Computed values

Q: What does HSE06-D3(BJ)//r2SCAN+rVV10 give for the etch step (*O)3SiF + HF(g) + MeOH(g) → (*O)2SiF2 + *OH + CH3OH(g) (HF breaking the Si-O back bond, with MeOH as the proton's relay) on α-cristobalite SiO2(101) with 4.9 single silanols per nm² (1.63 nm² cell) (remark: not checked against measurements)?
A: The coadsorption energy E_coads of both reactant molecules (negative = bound) is -1.43 eV, the ΔE (separated reactants → separated products) is 0.24 eV, the reaction energy from separated reactants to separated products at the most favorable site found is -0.32 eV and the reaction energy ΔEr (free reactants to adsorbed products, desorption excluded) is -0.36 eV.